Simulation summary

| Crystal | Space group | Case | Functional | Remark | Result |
|---|---|---|---|---|---|
| Sc₅GaN₅ | P4/mmm | - | DFT (r2SCAN) | - | ΔEf -1.9 eV atom⁻¹ |
| LaAcCoAlO₆ (1 1 2) surface | P4/nmm | treated as non-magnetic | DFT (r2SCAN) | - | E_surf 1.9 J/m² |
| LiAgMg₃Ge₂S₈ | P-4 | - | hybrid DFT (HSE06) | - | computed min. direct gap 3.10 eV; computed band gap in the presence of spin-orbit coupling 2.99 eV |
| In₄TeSe₃ | R3m | - | an optimally tuned hybrid (PBE-based, with a spin-orbit correction) | - | computed lowest direct band gap minus fundamental band gap from the optimally tuned hybrid 0.00 eV |
| LaSi₂ (10-11) surface | P6/mmm | - | r2SCAN+rVV10 | - | work function 3.9 eV |
| NaRh₂O₄ (0 1 0) surface | Pmmn | - | DFT (r2SCAN) | - | work function 2.4 eV |
| Ca₃Ga₂Te₂O₁₂ | I4₁/acd | - | DFT (r2SCAN) | - | compression modulus 97 GPa |
| PdPtTlIn | Cmcm | - | DFT-PBEsol | - | net magnetization 0.0 Bohr magnetons per atom |
| Ba2Cu4AlSi | P-3m1 | - | DFT (r2SCAN) | - | compression modulus 59 GPa |
| LiSrAs | Pnma | - | r2SCAN+rVV10 | - | modulus of rigidity 31 GPa; Young's modulus of elasticity 76 GPa |
| Th₃Ta₂N₇ (0 0 1) surface | I4/mmm | - | DFT (r2SCAN) | perhaps lowered by a distortion | E_surf 1.4 J/m² |
| Al₃VO₆ (01-15) surface | R3 | - | r2SCAN+U | - | E_surf 2.0 J/m² |
| bcc Cs | - | treated as non-magnetic | r2SCAN+rVV10 | - | ΔEf 0.0 eV atom⁻¹ |
| Cd4Al6O13 | I-43m | - | hybrid DFT (HSE06) | - | computed min. direct gap 3.98 eV; computed band gap in the presence of spin-orbit coupling 3.89 eV |
| MgPdO₃ (0001) surface | R-3 | - | r2SCAN+rVV10 | - | VBM depth below vacuum 7.9 eV |
| Ag₁₆Sn₇MoSe₈S₁₅Cl | P1 | - | r2SCAN+rVV10 | the magnetic order is undecided | maximum atomic magnetic moment μ_max 0.67 μB; magnetisation μ0M 0.01 T; lowest energy among non-FM spin configurations, referenced to FM 0.0 meV per magnetic atom |
| TcIn₁₅Al₁₆Sb₃₁Te | Cm | - | r2SCAN+rVV10 | - | maximum atomic magnetic moment μ_max 3.14 μB; magnetisation μ0M 0.03 T |
| Na₅SbO₅ (0 1 0) surface | C2/c | - | DFT (r2SCAN) | - | VBM depth below vacuum 4.2 eV |
| CuAu-I-type MnPt (1 1 2) surface | - | - | DFT (r2SCAN) | - | work function 4.4 eV |
| Bi₂ThO₄S | P2/m | neutral Bi-site vacancy (V_Bi) | DFT (r2SCAN) | unsure | vacancy-induced Δμ_tot 0.00 μB |
| HfTa2ON4 | Cmcm | (001) surface | DFT (r2SCAN) | - | VBM depth below vacuum 5.1 eV |
| Ni₄Cu₇Ga | P6₃ | - | DFT (r2SCAN) | the magnetic order is undecided | net magnetization 0.1 Bohr magnetons per atom |
| RbWO3 | Pm-3m | (210) surface | r2SCAN+rVV10 | - | work function 2.5 eV |
| SrW₂O₇ | P-1 | - | DFT (r2SCAN) | - | cell volume per atom 14 Å³/atom |